Computed values

* Zn2GaPN4 in Pmn21: PET-OMAD-S+D3(BJ) (machine-learned potential) bulk modulus K 195 GPa
* SrAgBiSe3 in P21/m, (010) slab, slab thickness = 10.4 Å: DFT (LDA) calculated min. direct gap 1.393 eV
* Pt2Ni3CuAl6 in Cm: DFT-PBEsol DOS near EF (about ±0.4 eV) 0.310 states/eV per atom
* NbSe5, iodine incorporated on the selenium sublattice (next to 1 Nb and 2 Se) in a sheet, substitution level 1/30: HSEsol (remark: doubtful) vacuum work function 4.80 eV
* YCo3Ga2 in P6/mmm, neutral yttrium vacancy (18-fold site), cell size N_atoms = 36: DFT-PBEsol average outward movement of the atoms coordinating the defect site -0.034 Å, maximum change in position of a host atom 0.185 Å
* Rh3Pt in P63/mmc: TASK DOS near EF (about ±0.2 eV) 1.791 states/eV per atom
* Ba3CaMg2 in P4/mmm, (110) surface, 9.0 Å film: r2SCAN+SOC DOS near EF (about ±0.2 eV) 1.357 states/eV per atom
* MoReS4 in Pm, sheet, 2 layers: rVV10 cleaving energy 0.49 J/m2
* WNi3 in P63/mmc: SevenNet-0 (machine-learned potential) E_form -0.18 eV atom⁻¹
* MgY3Pd4 in P4/mmm, neutral antisite palladium on the magnesium sublattice, cell size N_atoms = 32: DFT-r2SCAN DOS near EF (about ±0.4 eV) 0.485 states/eV per atom
* La4Ga3Sn in Pmm2, cadmium incorporated on the gallium sublattice (site 1 of 3), substitution level 1/12: DFT-r2SCAN ΔE_sub 0.96 eV
* Sr2Pt4Ga3As in C222: DFT-PBEsol DOS near EF (about ±0.4 eV) 0.393 states/eV per atom
* TiV2Cr in P4/mmm, (110) surface, 6.2 Å film: DFT (LDA) (remark: doubtful: it includes the strain energy of another functional's geometry) E_surf 2.64 J/m2
* Ag8In2Sn in C2/m, (110) slab, slab thickness = 8.1 Å: DFT (LDA) vacuum work function 4.54 eV
* Mg2La3Ag in P4/mmm, (110) slab, slab thickness = 11.0 Å: DFT-r2SCAN vacuum work function 3.02 eV
* ζ′-Au5Sn, rhodium incorporated on the tin sublattice, substitution level 1/4: DFT-HSE06 DOS near EF (about ±0.4 eV) 0.303 states/eV per atom
* Ti2Se3 in R-3c: SCAN+rVV10 (remark: doubtful: it includes the strain energy of another functional's geometry) E_form -1.27 eV atom⁻¹
* U2Pd2Sn in P4/mbm: GAM magnetic moment per atom 1.16 μB per atom
* Ba3ZnN2O in P4/mmm, arsenic incorporated on the nitrogen sublattice, substitution level 1/8: DFT-HSE06 lattice parameter a 4.138 Å, c-axis length 9.480 Å, average distance from the impurity site to its closest neighbour 2.194 Å, volume change per atom 5.146 %
* EuC2 in I4/mmm, (100) slab, slab thickness = 3.8 Å: DFT-PBEsol magnetic moment per atom 2.32 μB per atom
* Au2Bi2O2SeS in Imma: DFT-r2SCAN volumetric mass density 10.38 g/cm3, average nearest-neighbor distance 2.400 Å, lattice parameter a 5.662 Å, b lattice parameter 5.691 Å, c-axis length 18.96 Å, average distance from S to its 2 nearest neighbors 2.403 Å
* 1T-PtS2 in P-3m1, Hf substituting for Pt, 1 in 9: PET-OMat-S (machine-learned potential) (remark: doubtful: it includes the strain energy of another functional's geometry) ΔE_sub -2.93 eV
* PdAu14In in Amm2, neutral Pd-on-Au antisite (site 3 of 7), 32-atom cell: DFT-r2SCAN DOS near EF (about ±0.4 eV) 0.276 states/eV per atom
* Hf2GaN in R-3m: DFT-PBEsol bulk modulus K 167 GPa
* MgRuNiGa in F-43m, (110) slab, slab thickness = 8.4 Å: DFT-PBEsol vacuum work function 4.21 eV
* Hf5ZrC3N3 in Amm2: MS0 DOS near EF (about ±0.4 eV) 0.212 states/eV per atom
* Sc3Zr5N8 in R-3m, neutral scandium vacancy, cell size N_atoms = 32: DFT-r2SCAN DOS near EF (about ±0.4 eV) 0.214 states/eV per atom
* CoCu2Al4, (100) film, ca. 12 Å thick, in the ordered crystal's own setting, outermost Al sites occupied by Sn: SCAN+rVV10 vacuum work function 4.27 eV
* Ba3PbCa4Te8 in I4/mmm: B3PW91 (remark: doubtful: it includes the strain energy of another functional's geometry) formation energy referenced to the P4/mmm phases of BaCaTe2 and PbCaTe2 4.573 meV atom⁻¹
* YSc2In3N6 in Pmmm: DD-r2SCANH calculated widest DOS gap near the Fermi level EF 1.251 eV, calculated HOMO-LUMO gap 1.251 eV
* Sr3PdCu in P21/m: DFT-r2SCAN DOS near EF (about ±0.2 eV) 0.533 states/eV per atom
* NbIrCu4 in F-43m, Pd substituting for Cu, 1 in 16: r2SCAN+rVV10 DOS near EF (about ±0.4 eV) 0.387 states/eV per atom